Computed values

TiScO3 (R3c) was studied in r²SCAN+rVV10, where its D(E) averaged from about 0.2 eV below to about 0.2 eV above EF equals 0.241 states/eV per atom, its DOS spin polarization near EF equals 97.58 % and its maximum local spin moment equals 0.800 μB.
Sr2LaTaAs4 (C2/m) (-0.5% uniaxial strain along [010]) was studied in PBE, where its D(E) averaged from about 0.2 eV below to about 0.2 eV above EF equals 0.205 states/eV per atom, its total energy per atom referenced to zero strain equals 0.169 meV atom⁻¹ and its uniaxial stress (tension positive) equals -0.387 GPa.
V2GeSi3 (C2) was studied in r2SCAN, where its D(E) averaged from about 0.2 eV below to about 0.2 eV above EF equals 0.464 states/eV per atom.
Within r2SCAN, IrNiGeSi (Pmc2_1) (+3.6% uniaxial strain along [001], other dimensions held) is found to have a D(E) averaged from about 0.2 eV below to about 0.2 eV above EF of 0.333 states/eV per atom and a uniaxial stress (tension positive) of 11.23 GPa.
Ru2Co2CuAl3 (P2/m) (+1.5% biaxial strain in the (001) plane) was studied in PBE, where its D(E) averaged from about 0.2 eV below to about 0.2 eV above EF equals 0.993 states/eV per atom, its total energy per atom referenced to zero strain equals 4.474 meV atom⁻¹ and its mean in-plane stress σ∥ (positive = tensile) equals 3.778 GPa.
Within LDA, InB3N4 (P-6m2) (remark: doubtful) is found to have a D(E) averaged from about 0.2 eV below to about 0.2 eV above EF of 0.128 states/eV per atom.
B1 TiC was studied in PBEsol, where its D(E) averaged from about 0.2 eV below to about 0.2 eV above EF equals 0.150 states/eV per atom and its average Fermi velocity equals 5.668 10⁵ m/s.
Within PW91, RuCoAl2 (I4/mmm) (+1% uniaxial strain along [100]) (remark: doubtful) is found to have a D(E) averaged from about 0.2 eV below to about 0.2 eV above EF of 0.538 states/eV per atom.
Within LDA (VWN), zinc-blende SnGe (remark: doubtful) is found to have a D(E) averaged from about 0.2 eV below to about 0.2 eV above EF of 0.054 states/eV per atom.
Within PBEsol, LaSe (Fm-3m) (on the lattice of LaS) is found to have a D(E) averaged from about 0.2 eV below to about 0.2 eV above EF of 0.513 states/eV per atom and an average Fermi velocity of 7.746 10⁵ m/s.
AuSn4 (Ccce) (on the lattice of IrSn4) was studied in PBEsol (remark: doubtful), where its D(E) averaged from about 0.2 eV below to about 0.2 eV above EF equals 0.393 states/eV per atom.
Within PBE, IrO2 (P4_2/mnm) (-1.5% uniaxial strain along [001]) is found to have a D(E) averaged from about 0.2 eV below to about 0.2 eV above EF of 0.469 states/eV per atom.
ZrSe2 (Fm-3m) was studied in r2SCAN (remark: doubtful), where its D(E) averaged from about 0.2 eV below to about 0.2 eV above EF equals 0.260 states/eV per atom.
Bi4TeSe3 (R-3m) (-1% biaxial strain in the (0001) plane) was studied in LDA, where its D(E) averaged from about 0.2 eV below to about 0.2 eV above EF equals 0.553 states/eV per atom, its total energy per atom referenced to zero strain equals 1.600 meV atom⁻¹ and its mean in-plane stress σ∥ (positive = tensile) equals -0.794 GPa.
Ni3Ag3Sn2 (P4mm) was studied in vdW-DF-cx, where its D(E) averaged from about 0.2 eV below to about 0.2 eV above EF equals 0.612 states/eV per atom.
Within PBE, Cu3Mn (Pmmm) (on the lattice of Cu3Zn) is found to have a D(E) averaged from about 0.2 eV below to about 0.2 eV above EF of 0.539 states/eV per atom, an average Fermi velocity of 4.787 10⁵ m/s, a DOS spin polarization near EF of -48.56 % and a maximum local spin moment of 3.416 μB.